{"compound": "LiNi2O(PO4)", "space_group": "I41md", "method": "r2SCAN+U", "V/N [A^3/atom]": 10.2}
{"compound": "monoclinic DyZr3N2", "space_group": "P2/m, #10", "method": "r2SCAN", "V/N [A^3/atom]": 17.0}